Computed values

We ran r2SCAN on ordered CdSe$_{0.5}$S$_{0.5}$ (I4$_1$/amd) and found that its shear modulus is 36 GPa and its Young's modulus E is 93 GPa.
We ran r2SCAN on TaMo5HTe8 (P31) and found that its shear modulus is 18 GPa and its Young's modulus E is 46 GPa.
When ordered RhIn$_{0.8}$Al$_{0.2}$ (C2/m) is calculated with r2SCAN+rVV10, the shear modulus is 68 GPa and the Young's modulus E is 182 GPa.
We ran r2SCAN+U on FeAsO$_3$ (C2/m) and found that its shear modulus is 7 GPa and its Young's modulus E is 20 GPa.
We ran r2SCAN on Fe$_3$Co$_9$Al$_4$ (Pm-3m) and found that its shear modulus is 117 GPa and its Young's modulus E is 294 GPa.
When Sc2Te3 (P21/m) is calculated with r2SCAN+rVV10, the shear modulus is 22 GPa and the Young's modulus E is 56 GPa.
We ran r2SCAN+U on Mg$_3$MnO$_4$ (Cmmm) and found that its shear modulus is 112 GPa and its Young's modulus E is 274 GPa.
When CsPt$_4$Ge$_3$ (Cmcm) is calculated with r2SCAN, the shear modulus is 14 GPa and the Young's modulus E is 36 GPa.
When W$_5$Si$_3$ (P4/nmm) is calculated with r2SCAN, the shear modulus is 170 GPa and the Young's modulus E is 423 GPa.
When BaTeCl (Cmce) is calculated with r2SCAN+rVV10, the shear modulus is 14 GPa and the Young's modulus E is 38 GPa.
When MgSnO$_2$(OH)$_2$ (C2/m) is calculated with r2SCAN+rVV10, the shear modulus is 42 GPa and the Young's modulus E is 110 GPa.
We ran r2SCAN on Sc$_3$Ir$_2$Si$_3$ (Cmcm) and found that its shear modulus is 85 GPa and its Young's modulus E is 215 GPa.
When Rh (P-62m) is calculated with r2SCAN, the shear modulus is 105 GPa and the Young's modulus E is 279 GPa. Experiment gives Rh (fcc, Fm-3m) a shear modulus of 150 GPa (293 K) and a Young's modulus of 379 GPa.
We ran r2SCAN+rVV10 on BaCuP (P6$_3$/mmc) and found that its shear modulus is 42 GPa and its Young's modulus E is 104 GPa.
We ran PBEsol on CaY$_3$CuAu$_3$Si$_4$ (P6$_3$/mmc) and found that its shear modulus is 49 GPa and its Young's modulus E is 126 GPa.
When Cs$_3$Ti$_8$O$_8$N$_4$ (P-3m1) is calculated with r2SCAN, the shear modulus is 45 GPa and the Young's modulus E is 120 GPa.
When NiMo2O7 (P-3) is calculated with r2SCAN+U+rVV10, the shear modulus is 41 GPa and the Young's modulus E is 101 GPa.
When KZr$_2$N$_3$ (P-3m1) is calculated with r2SCAN, the shear modulus is 83 GPa and the Young's modulus E is 207 GPa.
When In$_8$CAs$_7$HS$_{31}$ (P1) is calculated with r2SCAN+rVV10, the shear modulus is 10 GPa and the Young's modulus E is 27 GPa.
We ran r2SCAN on Rb$_8$Sr$_8$BiV$_7$O$_{32}$ (P1) and found that its shear modulus is 31 GPa and its Young's modulus E is 79 GPa.
When BiNb$_2$O$_6$ (Pnma) is calculated with r2SCAN, the shear modulus is 66 GPa and the Young's modulus E is 162 GPa.
When ThNiGe (P6$_3$/mmc) is calculated with r2SCAN, the shear modulus is 43 GPa and the Young's modulus E is 115 GPa.
We ran r2SCAN on Ba$_4$IrO$_7$ (Pc) and found that its shear modulus is 37 GPa and its Young's modulus E is 95 GPa.
When ZnV7O17 (P-1) is calculated with r2SCAN, the shear modulus is 27 GPa and the Young's modulus E is 67 GPa.
We ran r2SCAN+rVV10 on ordered ZnGa$_2$Se$_{2.4}$S$_{1.6}$ (I-42m) and found that its shear modulus is 30 GPa and its Young's modulus E is 76 GPa.
When Gd$_7$Cu$_{15}$AuTaO$_{32}$ (P1) is calculated with r2SCAN+U, the shear modulus is 67 GPa and the Young's modulus E is 178 GPa.
We ran r2SCAN on Na$_2$ZnTiO$_4$ (Pc) and found that its shear modulus is 27 GPa and its Young's modulus E is 72 GPa.
We ran r2SCAN+D4 on Hf$_2$TiTe$_2$ (I4/mmm) and found that its shear modulus is 32 GPa and its Young's modulus E is 78 GPa.
We ran r2SCAN on Hf$_2$Si$_3$S (Cmcm) and found that its shear modulus is 101 GPa and its Young's modulus E is 245 GPa.
When AlTa$_2$O$_6$ (P4$_2$/mnm) is calculated with r2SCAN, the shear modulus is 131 GPa and the Young's modulus E is 336 GPa.
When LuZr$_2$TaPbC$_3$ (P6$_3$mc) is calculated with r2SCAN, the shear modulus is 101 GPa and the Young's modulus E is 249 GPa.
When Pt3Rh4Se13 (P-3) is calculated with r2SCAN+rVV10, the shear modulus is 36 GPa and the Young's modulus E is 91 GPa.